DFT results

Task: estimate the ωB97M-V/SMD//B3LYP-D4 with no outer waters result for [Cr(HO₂)(H₂O)₅]²⁺(aq) (octahedral, quartet, ligand bound by 1 O, protonated at O; ligand, in any protonation state: peroxide).
Answer: WBI(Cr–O_ligand) 0.66, smallest Cr–O(water) Wiberg bond index (WBI) 0.27 and WBI_max(Cr–OH₂) 0.35